Calculated properties

rev-vdW-DF2 run on amorphous SiO2 with 4.1 OH per nm², band of the symmetric C-H stretch of CH3 bonded to N (2 modes per cell) at the reacting site after the step O-H* + SiMe2(NMe2)2 → O-SiMe(NMe2)2* + CH4, 1.5 nm² cell (remark: not checked against measurements; one small patch, and a learned potential made the glass; the product may have lower forms) finished: absolute IR intensity A per cell (E-field perpendicular to the surface) = 36 km/mol
rev-vdW-DF2 run on H-capped (001) face of silicon with 2×1 periodicity, band of the rock of SiH2 bonded to two Si (the higher in wavenumber of 2 such; one mode per cell) at the reacting site before the step H* + H* → H2(g) (with one atom from each of two neighbouring top atoms that aren't dimerised (SiH-H and SiH-H); each site atom also has an outer H), 2.4 nm² cell (remark: not checked against measurements; less sure, as it couples to atoms that were held) finished: absolute IR intensity A per cell (E-field perpendicular to the surface) = 0.1 km/mol
rev-vdW-DF2 run on hydroxylated alpha-Al2O3 (1-102) carrying 4.1 × 10¹⁴ terminal and 4.1 × 10¹⁴ bridging OH per cm², band of the Al-O stretch of OH bonded to Al (mixed with the motion of the slab's own bonds; 5 modes per cell), 1.2 nm² cell (remark: not checked against measurements) finished: absolute IR intensity A per cell (E-field perpendicular to the surface) = 160 km/mol
PBEsol run on β-Si3N4(0001) surface terminated with 6.0 NH2 and 6.0 NH per nm², band of the antisymmetric N-C stretch of CH3 bonded to N (mixed with the skeletal bend at Hf bonded to five N; rock of CH3 bonded to N; 2 modes per cell) at the reacting site after the step N-H* + Hf(NMe2)4 → N-Hf(NMe2)3* + HNMe2, 1.5 nm² cell (remark: not checked against measurements; the product may have lower forms) finished: absolute IR intensity A per cell (E-field perpendicular to the surface) = 13 km/mol
PBEsol run on Ge(100)-(2×1) surface made up of H–Ge–Ge–OH dimers with all OH groups on one side of the row, band of the bend of GeH bonded to three Ge (the higher in wavenumber of 2 such; one mode per cell) at the reacting site after the step O-H* + Hf(NMe2)4 → O-Hf(NMe2)3* + HNMe2, 1.3 nm² cell (remark: not checked against measurements; the product may have lower forms) finished: absolute IR intensity A per cell (E-field perpendicular to the surface) = 0.3 km/mol
r2SCAN+rVV10 run on bare monoclinic HfO2 (-111) slab, band of the Si-O stretch of O bonded to two Hf and Si (mixed with the skeletal bend at Si bonded to three C and O; one mode per cell) at the reacting site after the step SiMe3(NMe2) → SiMe3* + NMe2*, 1.3 nm² cell (remark: not checked against measurements; the product may have lower forms) finished: absolute IR intensity A per cell (E-field perpendicular to the surface) = 180 km/mol
PBEsol run on H:Si0.5Ge0.5(100)-2×1 with both atoms of every dimer singly H-terminated, band of the symmetric Mo-O stretch of O bonded to Mo (one mode per cell) at the reacting site after the step Si-H* + MoO2Cl2 → Si-MoO2Cl* + HCl, 1.2 nm² cell (remark: not checked against measurements; one random arrangement of the alloy; the product may have lower forms; rough, from few k-points) finished: infrared band strength per cell, summed over the two in-plane axes = 110 km/mol
r2SCAN+rVV10 run on AlN(10-10) with NH2 and H coadsorbed one per site on all first-layer Al and N atoms respectively, band of the Mo-O stretch of O bonded to Mo (mixed with the bend of NH bonded to Al and Mo; the higher in wavenumber of 2 such; one mode per cell) at the reacting site after the step N-H* + MoO2Cl2 → N-MoO2Cl* + HCl, 0.9 nm² cell (remark: not checked against measurements; the product may have lower forms) finished: absolute IR intensity A per cell (E-field perpendicular to the surface) = 4.2 km/mol